Computed values

- charge-compensated Y/Ti co-doped polar orthorhombic Hf0.5Zr0.5O2 (Pca2_1) with Y on 6.25% and Ti on 3.12% of cation sites and vacancies on 1.56% of O sites, stress-free, one quasi-random Zr15Hf14Y2TiO63 cell, single domain, axis 1 the long one and 3 along the polarization as counted from fluorite: DFT-HSE06 (remark: not checked against measurements) elastic constant C44 83 GPa, elastic constant C55 65 GPa, elastic constant C66 113 GPa
- Si-doped polar orthorhombic (Pca2_1) Hf0.5Zr0.5O2 with Si on 3.12% of the cation sites and uncompensated vacancies on 1.56% of the O sites, stress-free, one quasi-random Zr16Hf15SiO63 cell, single domain, axis 1 the long one and 3 along the polarization as counted from fluorite: DFT-HSE06 (remark: not checked against measurements) elastic constant C44 88 GPa, elastic constant C55 81 GPa, elastic constant C66 115 GPa
- ZrO2:(La,F) in the polar Pca2₁ phase, 6.25% cation-site La and 3.12% anion-site F, stress-free, one quasi-random Zr30La2O62F2 cell, single domain, axis 1 the long one and 3 along the polarization as counted from fluorite: DFT (LDA) (remark: not checked against measurements) elastic constant C44 81 GPa, elastic constant C55 81 GPa, elastic constant C66 115 GPa
- HfO2 (Pca2₁) doped with Ce at 9.38% of the cation sublattice, stress-free, one quasi-random Hf29Ce3O64 cell, single domain, axis 1 the long one and 3 along the polarization as counted from fluorite: DFT (LDA) (remark: not checked against measurements) elastic constant C44 91 GPa, elastic constant C55 92 GPa, elastic constant C66 130 GPa
- ZrO2:Ga (Pca2₁, 6.25% cation-site substitution, 1.56% of O sites vacant for charge balance), (001) film at -1% biaxial strain, one quasi-random Zr30Ga2O63 cell, single domain, axis 1 the long one and 3 along the polarization as counted from fluorite: r2SCAN+rVV10 (remark: not checked against measurements) elastic constant C44 72 GPa, elastic constant C55 68 GPa, elastic constant C66 109 GPa
- ZrO2:Er (Pca2₁, 6.25% cation-site substitution, 1.56% of O sites vacant for charge balance), (111) film at -2% biaxial strain, one quasi-random Zr30Er2O63 cell, single domain, axis 1 the long one and 3 along the polarization as counted from fluorite: DFT (LDA) (remark: not checked against measurements) elastic constant C44 81 GPa, elastic constant C55 85 GPa, elastic constant C66 121 GPa
- ZrO2:Cd (Pca2₁, 6.25% cation-site substitution, 3.12% of O sites vacant for charge balance), stress-free, one quasi-random Zr30Cd2O62 cell, single domain, axis 1 the long one and 3 along the polarization as counted from fluorite: DFT-HSE06 (remark: not checked against measurements) elastic constant C44 78 GPa, elastic constant C55 69 GPa, elastic constant C66 101 GPa
- ZrO2:Gd (Pca2₁, 6.25% cation-site substitution, 1.56% of O sites vacant for charge balance), (001) film at 0% biaxial strain, one quasi-random Zr30Gd2O63 cell, single domain, axis 1 the long one and 3 along the polarization as counted from fluorite: r2SCAN+rVV10 (remark: not checked against measurements) elastic constant C44 75 GPa, elastic constant C55 77 GPa, elastic constant C66 110 GPa
- ZrO2 in the polar orthorhombic phase (space group Pca2_1, No. 29) with uncompensated V_O on 3.12% of O sites, (111) film at -2% biaxial strain, Zr32O62 cell, single domain, axis 1 the long one and 3 along the polarization as counted from fluorite: DFT (LDA) (remark: not checked against measurements) elastic constant C44 89 GPa, elastic constant C55 105 GPa, elastic constant C66 141 GPa
- polar o-phase ZrO2 (Pca2_1) doped with Y on 6.25% of cation sites, with 1.56% of the O sites vacant for charge compensation and a further 3.12% vacant uncompensated, stress-free, one quasi-random Zr30Y2O61 cell, single domain, axis 1 the long one and 3 along the polarization as counted from fluorite: DFT (LDA) (remark: not checked against measurements) elastic constant C44 79 GPa, elastic constant C55 82 GPa, elastic constant C66 111 GPa
- Hf0.5Zr0.5O2 in the polar orthorhombic phase (space group Pca2_1, No. 29) with uncompensated V_O on 1.56% of O sites, stress-free, one quasi-random Hf16Zr16O63 cell, single domain, axis 1 the long one and 3 along the polarization as counted from fluorite: DFT-PBEsol (remark: not checked against measurements) elastic constant C44 86 GPa, elastic constant C55 89 GPa, elastic constant C66 128 GPa
- ZrO2 (Pca2₁) doped with Ce at 6.25% of the cation sublattice, (001) film at -3% biaxial strain, one quasi-random Zr30Ce2O64 cell, single domain, axis 1 the long one and 3 along the polarization as counted from fluorite: r2SCAN+rVV10 (remark: not checked against measurements) elastic constant C44 90 GPa, elastic constant C55 100 GPa, elastic constant C66 147 GPa
- polar orthorhombic (Pca21) ZrO2 with Ce on 12.5% of the cation sites, (001) film at 0% biaxial strain, one quasi-random Zr28Ce4O64 cell, single domain, axis 1 the long one and 3 along the polarization as counted from fluorite: r2SCAN+rVV10 (remark: not checked against measurements) elastic constant C44 81 GPa, elastic constant C55 78 GPa, elastic constant C66 111 GPa
- charge-compensated Y/Ge co-doped polar orthorhombic Hf0.5Zr0.5O2 (Pca2_1) with Y on 6.25% and Ge on 3.12% of cation sites and vacancies on 1.56% of O sites, stress-free, one quasi-random Zr15Hf14Y2GeO63 cell, single domain, axis 1 the long one and 3 along the polarization as counted from fluorite: DFT-PBEsol (remark: not checked against measurements) elastic constant C44 67 GPa, elastic constant C55 63 GPa, elastic constant C66 106 GPa
- Hf0.5Zr0.5O2:Gd (Pca2₁, 6.25% cation-site substitution, 1.56% of O sites vacant for charge balance), (111) film at -3% biaxial strain, one quasi-random Hf15Zr15Gd2O63 cell, single domain, axis 1 the long one and 3 along the polarization as counted from fluorite: DFT-PBEsol (remark: not checked against measurements) elastic constant C44 78 GPa, elastic constant C55 75 GPa, elastic constant C66 115 GPa
- polar orthorhombic (Pca21) HfO2 with Si on 6.25% of the cation sites, with the dopants filling adjacent cation planes in turn, normal to the polar phase's c axis, stress-free, Hf30Si2O64 cell, single domain, axis 1 the long one and 3 along the polarization as counted from fluorite: r2SCAN+rVV10 (remark: not checked against measurements) elastic constant C44 86 GPa, elastic constant C55 59 GPa, elastic constant C66 109 GPa